DFT results

Q: What does r²SCAN give for Ba₂Nb₅O₉ (P4/mmm, No. 123) ((001) biaxial strain, ε = +1%)?
A: The perpendicular strain ε⊥ along the (001) normal is -0.635 %.

Q: What does r²SCAN give for BaCdPt (P4/nmm, No. 129) ((001) biaxial strain, ε = +1.2%)?
A: The perpendicular strain ε⊥ along the (001) normal is -1.591 %.

Q: What does GGA-PBEsol give for Ti₄CoCu₈Al₃ (P4/mmm, No. 123) ((001) biaxial strain, ε = -1.6%)?
A: The perpendicular strain ε⊥ along the (001) normal is 2.507 %.

Q: What does GGA-PBEsol give for GdMnRuGe2 (I-4m2) (+1% biaxial strain in the (001) plane)?
A: The perpendicular strain ε⊥ along the (001) normal is -0.913 %.

Task: estimate the r²SCAN result for Ti₂TaSn (P4₂/mmc, No. 131) ((001) biaxial strain, ε = -1%).
Answer: perpendicular strain ε⊥ along the (001) normal 0.701 %

Q: What does r²SCAN give for ScMn2Al5 (I4/mmm) (+1.6% biaxial strain in the (001) plane)?
A: The perpendicular strain ε⊥ along the (001) normal is -0.867 %.

Q: What does r²SCAN give for LuScSi (I4/mmm, No. 139) ((001) biaxial strain, ε = -2%)?
A: The perpendicular strain ε⊥ along the (001) normal is 0.780 %.

Task: estimate the r²SCAN result for TlSe-type In₀.₅Ga₀.₅Se (I4/mcm, No. 140) ((001) biaxial strain, ε = +3.6%).
Answer: perpendicular strain ε⊥ along the (001) normal -1.226 %

Task: estimate the GGA-PBEsol result for FeCo₂PtN (P4/mmm, No. 123) ((001) biaxial strain, ε = +2%).
Answer: perpendicular strain ε⊥ along the (001) normal -1.388 %

Q: What does HSE give for chalcopyrite cadmium germanium diphosphide (I4̄2d, No. 122) ((001) biaxial strain, ε = +4.5%)?
A: The perpendicular strain ε⊥ along the (001) normal is -5.415 %.

Task: estimate the r²SCAN result for CoB (cobalt monoboride) (I4₁/amd, No. 141) ((001) biaxial strain, ε = -1%).
Answer: perpendicular strain ε⊥ along the (001) normal 0.816 %

Q: What does HSE give for K₂CuAuCl₆ (I4/mmm, No. 139) ((001) biaxial strain, ε = +1.5%)?
A: The perpendicular strain ε⊥ along the (001) normal is -0.588 %.

Q: What does GGA-PBEsol give for MnCuCo₄Sn₂ (P4/mmm, No. 123) ((001) biaxial strain, ε = -0.75%)?
A: The perpendicular strain ε⊥ along the (001) normal is 1.312 %.

Q: What does r²SCAN give for ZrTiZnGa (I4̄m2, No. 119) ((001) biaxial strain, ε = -2.4%)?
A: The perpendicular strain ε⊥ along the (001) normal is 2.982 %.

Q: What does r²SCAN give for Sc₂FeGa₄Sn₂ (I4/mmm, No. 139) ((001) biaxial strain, ε = +0.75%)?
A: The perpendicular strain ε⊥ along the (001) normal is -0.474 %.

Task: estimate the HSE result for AgAlSe₂ (silver aluminium diselenide) (P4̄m2, No. 115) ((001) biaxial strain, ε = +3%).
Answer: perpendicular strain ε⊥ along the (001) normal -3.514 %